1. bulk wurtzite (P63mc) ZnO: r²SCAN+rVV10 (remark: not checked against measurements) volume per cation 23.50 Å³